First-principles data

When the reaction H2S → SH* + H* (dissociative adsorption) on uncovered TiN(100) surface (1.16 nm² cell) is calculated with rev-vdW-DF2//r2SCAN+rVV10 (remark: not checked against measurements), the energy of the product at the best site found, relative to the separated reactants is -0.83 eV.